DFT results

| Compound | Space group | System | Functional | Remark | Computed band gap [eV] | measured |
|---|---|---|---|---|---|---|
| VCoNiSi3 | R3m | +1.5% uniaxial strain along [1-100] | r²SCAN | doubtful: the gap is so narrow that the bands may be crossed or inverted | 0.1 | - |
| Cd₃MgS₃Se | P4/mmm | - | SOGGA | - | 0.0 | - |
| MgHg₃S₂Se₂ | R3m | with the lattice vectors of MgPb₃S₂Se₂ | HSE | - | 0.6 | - |
| In₂CoSn | P6₃/mmc | - | MS-PBEl | - | 0.0 | - |
| MnFe₄Pt₃ | Pm | - | HSE | - | 0.0 | - |
| AlAsSSe₃ | P1 | +0.8% strain applied along the [010] axis | HISS | - | 2.4 | - |
| C₅N₄ | R3c | shear strain of +6.75% between the [11̄00] and [112̄0] directions | HSE06+D3 | - | 7.5 | - |
| Hf₆ScGaN | F4̄3m | - | HSE | - | 0.0 | - |
| ordered Cs₀.₇₅Rb₀.₂₅I | Im3̄m | - | HSE06@PBE | - | 4.5 | - |
| h-tungsten trioxide | P6/mmm | shear strain of +1.12% between the [11̄00] and [0001] directions | r²SCAN | - | 0.9 | WO3 (hexagonal, P6/mmm): optical gap 3.17 eV (nanostructure, hydrothermal nanosheet film grown with 20% ethanol, UV-Vis Tauc plot) |
| AgInAl5 | P4/mmm | - | DFT-LDA | - | 0.0 | - |
| calcite-type iron borate | - | +1% strain applied along the [0001] axis | DFT-LDA | - | 0.8 | - |
| CsNa₂TaSe₄ | I4̄2m | with the lattice vectors of CsNa₂VSe₄ | DD-PBE0 | - | 3.4 | - |
| C₆H₆N₂O₂Te | P1̄ | - | HSE06+D3(BJ) | - | 3.0 | - |
| InAlPSb | R3m | - | GGA-PBEsol | - | 0.0 | - |
| Ti₂CoCuAl₄ | R3̄m | biaxial ε_∥ = -0.5%, (112̄0) plane | GGA-PBEsol | - | 0.0 | - |